| crystal | symmetry | theory | result |
|---|---|---|---|
| Rb2ThAu2Te4 | C2/m, No. 12 | PET-MAD-S 1.6 (machine-learned potential) | shear modulus (VRH average) 7.38 GPa; E_VRH 19.46 GPa; Hill-averaged Poisson ratio 0.318; longitudinal wave velocity of the polycrystalline aggregate 2.058 km s⁻¹; isotropic aggregate V_S 1.063 km s⁻¹; Debye characteristic temperature from elastic data 106.4 K |
| Na2LiRhCl6 | R3, No. 146 | MACE-MPA-0 (machine-learned potential) | shear modulus (VRH average) 8.84 GPa; E_VRH 22.69 GPa; elastic stiffness constant C11 36.02 GPa; elastic stiffness constant C12 12.40 GPa; elastic stiffness constant C13 8.04 GPa; elastic stiffness constant C33 29.98 GPa |
| NaBaCaAgBr6 | R3, No. 146 | GGA-PBEsol | shear modulus (VRH average) 5.99 GPa; E_VRH 16.53 GPa; elastic stiffness constant C11 30.97 GPa; elastic stiffness constant C12 20.05 GPa; elastic stiffness constant C13 19.27 GPa; elastic stiffness constant C33 28.92 GPa |
| Ti2CrH2 | I4/mmm | SevenNet-l3i5 (machine-learned potential) | shear modulus (VRH average) 44.32 GPa; E_VRH 120.1 GPa; elastic stiffness constant C11 258.8 GPa; elastic stiffness constant C12 146.6 GPa; elastic stiffness constant C13 142.6 GPa; elastic stiffness constant C33 121.1 GPa |
| TiTa3C2P2 | P3m1, No. 156 | MACE-MPA-0 (machine-learned potential) | shear modulus (VRH average) 139.5 GPa; E_VRH 352.8 GPa; elastic stiffness constant C11 424.0 GPa; elastic stiffness constant C12 140.9 GPa; elastic stiffness constant C13 187.5 GPa; elastic stiffness constant C33 366.2 GPa |
| Nb2TiC3 | Immm, No. 71 | PET-MAD-S 1.6 (machine-learned potential) | shear modulus (VRH average) 180.8 GPa; E_VRH 436.8 GPa; Hill-averaged Poisson ratio 0.208; longitudinal wave velocity of the polycrystalline aggregate 8.468 km s⁻¹; isotropic aggregate V_S 5.141 km s⁻¹; Debye characteristic temperature from elastic data 762.4 K |
| In2SnTe5 | P1, No. 1 | GGA-PBEsol | shear modulus (VRH average) 9.11 GPa; E_VRH 23.19 GPa; Hill-averaged Poisson ratio 0.273; longitudinal wave velocity of the polycrystalline aggregate 2.312 km s⁻¹; isotropic aggregate V_S 1.292 km s⁻¹ |
| MgSnSbBi | R3m, No. 160 | PET-OMat-S (machine-learned potential) | shear modulus (VRH average) 7.39 GPa; E_VRH 20.45 GPa; elastic stiffness constant C11 45.16 GPa; elastic stiffness constant C12 32.03 GPa; elastic stiffness constant C13 20.02 GPa; elastic stiffness constant C33 36.90 GPa |
| Cd4ZnSe2Te3 | Imm2, No. 44 | Stillinger-Weber (force field) | shear modulus (VRH average) 23.19 GPa; E_VRH 59.97 GPa; Hill-averaged Poisson ratio 0.293; longitudinal wave velocity of the polycrystalline aggregate 3.696 km s⁻¹; isotropic aggregate V_S 2.000 km s⁻¹; Debye characteristic temperature from elastic data 213.3 K |
| BeCd3Se4 | I-42m, No. 121 | PET-MAD-S 1.6 (machine-learned potential) | shear modulus (VRH average) 21.56 GPa; E_VRH 57.16 GPa; elastic stiffness constant C11 73.19 GPa; elastic stiffness constant C12 44.88 GPa; elastic stiffness constant C13 46.22 GPa; elastic stiffness constant C33 71.68 GPa |
| LiHg2TlSe2S2 | C2, No. 5 | PET-MAD-S 1.6 (machine-learned potential) | shear modulus (VRH average) 14.39 GPa; E_VRH 38.55 GPa; max. Γ phonon freq. (computed cell) 371.9 cm^-1; energy relative to the composition-weighted average of LiHg2TlS4 and LiHg2TlSe4 in their I-42m forms 1.334 meV per atom; Hill-averaged Poisson ratio 0.340; longitudinal wave velocity of the polycrystalline aggregate 3.022 km s⁻¹ |
| Mg4SnSiO8 | I-4, No. 82 | rigid-ion Morse (force field) | shear modulus (VRH average) 25.66 GPa; E_VRH 70.85 GPa; elastic stiffness constant C11 109.8 GPa; elastic stiffness constant C12 80.31 GPa; elastic stiffness constant C13 103.5 GPa; elastic stiffness constant C33 146.2 GPa |
| Mg4ZnS5 | I4/m | GGA-PBEsol | shear modulus (VRH average) 53.31 GPa; E_VRH 131.3 GPa; elastic stiffness constant C11 151.6 GPa; elastic stiffness constant C12 47.87 GPa; elastic stiffness constant C13 45.47 GPa |
| In4AuSb5 | Imm2, No. 44 | PET-OMAD-S (machine-learned potential) | shear modulus (VRH average) 7.55 GPa; E_VRH 21.44 GPa; Hill-averaged Poisson ratio 0.419; longitudinal wave velocity of the polycrystalline aggregate 2.936 km s⁻¹; isotropic aggregate V_S 1.095 km s⁻¹; Debye characteristic temperature from elastic data 114.9 K |
| Po3Se2S4 | P1, No. 1 | rVV10 | shear modulus (VRH average) 16.94 GPa; E_VRH 43.19 GPa; max. Γ phonon freq. (computed cell) 365.5 cm^-1; energy relative to the composition-weighted average of PoSe2 and PoS2 in their C2/m forms 6.004 meV per atom; Hill-averaged Poisson ratio 0.275; longitudinal wave velocity of the polycrystalline aggregate 3.014 km s⁻¹ |
| NaZr2BiTe2 | R-3m, No. 166 | MACE-MPA-0 (machine-learned potential) | shear modulus (VRH average) 16.38 GPa; E_VRH 43.21 GPa; elastic stiffness constant C11 55.07 GPa; elastic stiffness constant C12 27.73 GPa; elastic stiffness constant C13 33.30 GPa; elastic stiffness constant C33 60.60 GPa |
| Lu3AgO6 | P-1 | GGA-PBEsol | shear modulus (VRH average) 70.87 GPa; E_VRH 185.2 GPa; Hill-averaged Poisson ratio 0.307; longitudinal wave velocity of the polycrystalline aggregate 5.150 km s⁻¹; isotropic aggregate V_S 2.719 km s⁻¹ |
| LaIn2BiTe4 | P2/m, No. 10 | SevenNet-l3i5 (machine-learned potential) | shear modulus (VRH average) 9.95 GPa; E_VRH 25.72 GPa; Hill-averaged Poisson ratio 0.292; longitudinal wave velocity of the polycrystalline aggregate 2.355 km s⁻¹; isotropic aggregate V_S 1.276 km s⁻¹; Debye characteristic temperature from elastic data 127.3 K |
| Ba5TeSe4 | Immm, No. 71 | MACE-MPA-0 (machine-learned potential) | shear modulus (VRH average) 21.94 GPa; E_VRH 54.89 GPa; Hill-averaged Poisson ratio 0.251; longitudinal wave velocity of the polycrystalline aggregate 3.679 km s⁻¹; isotropic aggregate V_S 2.121 km s⁻¹; Debye characteristic temperature from elastic data 207.7 K |
| BaSeSO6 | R3, No. 146 | SevenNet-0+D3(BJ) (machine-learned potential) | shear modulus (VRH average) 4.12 GPa; E_VRH 10.93 GPa; elastic stiffness constant C11 21.26 GPa; elastic stiffness constant C12 13.75 GPa; elastic stiffness constant C13 2.43 GPa; elastic stiffness constant C33 18.23 GPa |
| Hf5ZrC2 | C2/m, No. 12 | MACE-MPA-0 (machine-learned potential) | shear modulus (VRH average) 34.31 GPa; E_VRH 93.85 GPa; max. Γ phonon freq. (computed cell) 543.3 cm^-1; energy relative to the composition-weighted average of Zr3C and Hf3C in their Immm forms 1.152 meV per atom; Hill-averaged Poisson ratio 0.367; longitudinal wave velocity of the polycrystalline aggregate 3.769 km s⁻¹ |
| CsScBiH | P3m1, No. 156 | PET-MAD-S 1.6 (machine-learned potential) | shear modulus (VRH average) 11.75 GPa; E_VRH 29.70 GPa; elastic stiffness constant C11 48.37 GPa; elastic stiffness constant C12 24.25 GPa; elastic stiffness constant C13 8.55 GPa; elastic stiffness constant C33 25.71 GPa |
| RbNaCdTe2 | I-4m2, No. 119 | PET-MAD-S 1.6+D3(BJ) (machine-learned potential) | shear modulus (VRH average) 9.79 GPa; E_VRH 25.25 GPa; elastic stiffness constant C11 43.45 GPa; elastic stiffness constant C12 9.47 GPa; elastic stiffness constant C13 10.15 GPa; elastic stiffness constant C33 34.23 GPa |
| TiSiO4 | I-4m2, No. 119 | PBEsol+U | shear modulus (VRH average) 91.51 GPa; E_VRH 239.8 GPa; elastic stiffness constant C11 379.5 GPa; elastic stiffness constant C12 123.7 GPa; elastic stiffness constant C13 147.9 GPa |
| AgBiF4 | P4/mmm, No. 123 | r²SCAN | shear modulus (VRH average) 26.51 GPa; E_VRH 71.83 GPa; elastic stiffness constant C11 143.3 GPa; elastic stiffness constant C12 70.39 GPa; elastic stiffness constant C13 55.28 GPa |
| CaGe4O9 | C2, No. 5 | rigid-ion Morse (force field) | shear modulus (VRH average) 45.40 GPa; E_VRH 119.7 GPa; Hill-averaged Poisson ratio 0.318; longitudinal wave velocity of the polycrystalline aggregate 6.219 km s⁻¹; isotropic aggregate V_S 3.212 km s⁻¹; Debye characteristic temperature from elastic data 457.8 K |
| Li2SnO3 | Cmmm | WC | shear modulus (VRH average) 34.35 GPa; E_VRH 93.37 GPa; Hill-averaged Poisson ratio 0.359; longitudinal wave velocity of the polycrystalline aggregate 5.805 km s⁻¹; isotropic aggregate V_S 2.722 km s⁻¹ |
| CuIn2AsS2 | I-4m2, No. 119 | GGA-PBEsol | shear modulus (VRH average) 25.07 GPa; E_VRH 66.89 GPa; elastic stiffness constant C11 113.9 GPa; elastic stiffness constant C12 34.86 GPa; elastic stiffness constant C13 56.16 GPa; elastic stiffness constant C33 84.14 GPa |
| InAlP2 | Pmm2, No. 25 | GGA-PBEsol | shear modulus (VRH average) 37.99 GPa; E_VRH 97.77 GPa; Hill-averaged Poisson ratio 0.287; empirically predicted hardness H_V 5.736 GPa; longitudinal wave velocity of the polycrystalline aggregate 5.850 km s⁻¹ |
| Cd4SSe2Te | P4/mmm, No. 123 | SevenNet-l3i5 (machine-learned potential) | shear modulus (VRH average) 25.00 GPa; E_VRH 65.77 GPa; elastic stiffness constant C11 91.83 GPa; elastic stiffness constant C12 45.33 GPa; elastic stiffness constant C13 40.15 GPa; elastic stiffness constant C33 100.0 GPa |
| Ag2ZnVTe4 | I-4, No. 82 | PET-OMat-S (machine-learned potential) | shear modulus (VRH average) 10.69 GPa; E_VRH 29.56 GPa; elastic stiffness constant C11 52.53 GPa; elastic stiffness constant C12 38.39 GPa; elastic stiffness constant C13 36.65 GPa; elastic stiffness constant C33 48.53 GPa |
| HfZr2BC | C2/c, No. 15 | PET-OMAD-S (machine-learned potential) | shear modulus (VRH average) 81.73 GPa; E_VRH 201.9 GPa; max. Γ phonon freq. (computed cell) 573.2 cm^-1; energy relative to the composition-weighted average of HfZr2C2 and HfZr2B2 in their Immm forms 10.20 meV per atom; Hill-averaged Poisson ratio 0.235; longitudinal wave velocity of the polycrystalline aggregate 5.429 km s⁻¹ |